DFT results

Within r²SCAN + T-matrix and Boltzmann transport, As substituting for C in 3C-SiC (net charge +1 per defect, number density 1 x 10^20/cm^3, scattering by free charge carriers excluded) (remark: this method missed its lab check on dopants that give free carriers; the defect's scattering is probably a little low; may not be converged in the phonon mesh) is found to have a κph at room temperature for a 20 nm phonon-boundary scattering length of 29.3 W m⁻¹ K⁻¹, a κph at room temperature for a 100 nm phonon-boundary scattering length of 63.0 W m⁻¹ K⁻¹ and a κph at room temperature for a 1000 nm phonon-boundary scattering length of 105 W m⁻¹ K⁻¹.